First-principles data

At the r2SCAN molecular dynamics level, the recoil ejection of F from the surface of Si(100)-(2×1):Cl surface (one Cl per dimer atom) after substitution of F for Cl at 3.4 sites/nm² (F coordinated to 1 Si of the surface and sitting 0.42 Å below the top atom, one run after a 6.889 eV kick straight out along the normal, lateral cell area 1.18 nm², 0 K) shows a force on fluorine directed back towards the surface at 6.74 fs of 4.06 eV/Å, a force on fluorine directed back towards the surface at 14.9 fs of 3.15 eV/Å, a force on fluorine directed back towards the surface at 25.32 fs of 1.98 eV/Å, a force on fluorine directed back towards the surface at 36.3 fs of 1.18 eV/Å, a force on fluorine directed back towards the surface at 52.45 fs of 0.43 eV/Å and a force on fluorine directed back towards the surface at 71.13 fs of 0.12 eV/Å.
At the DD-PBE0 level, N on O's site in amorphous In-Ga-Zn oxide (In:Ga:Zn = 2:1:2) (mean over sites) (remark: a learned potential made the glass; not checked against measurements, and a related check on crystals missed; a single hole may be bound too weakly) shows an effective correlation energy U_eff of -0.12 eV.
At the DFT-r2SCAN level, an In atom (bonded to 5 O and 1 H; to 6 O without the defect; 2.25 Å from the defect) at an O vacancy holding one H (charge -1; as H on metal; the missing O was bonded to 3 In and 1 Ga; nearest metals Ga at 1.5 Å, Zn at 1.9 Å, Ga at 2.2 Å, Zn at 3.2 Å and Ga at 3.3 Å) in InGaZnO4 in the amorphous state (remark: not checked against measurements; a learned potential made the glass; metals trap two of the electrons, and in HSE06 such forms are almost never as stable as charge +1; without the cell's charged background, about 0.2 eV higher per unit of positive charge; with the core hole its sign may differ) shows an initial-state In 1s core-level shift (CLS) from the mean In binding energy in the defect-free film of 0.25 eV and an initial-state In 1s core-level shift (CLS) from the same atom's binding energy in the pristine structure of 0.37 eV.
At the r2SCAN+rVV10 level, a surface O atom (bonded to 3 Al, and to Ti of the adsorbate; 1.8 Å below the adsorbate-free surface's top heavy atom) beside intact adsorbed TiF4 on amorphous Al2O3 bearing 7.2 OH groups per square nanometer (0.90 nm⁻² coverage) (remark: one small patch, and a learned potential made the glass; the surface is metastable, as it has a lower form; partly dissociated, with a bond stretched by over 18%; a bond of the surface opens) shows a minimum O–Al bond length of 1.85 Å, a max. O-Al bond distance of 1.94 Å and an interatomic distance of the O-Ti bond (substrate to adsorbate) of 2.22 Å.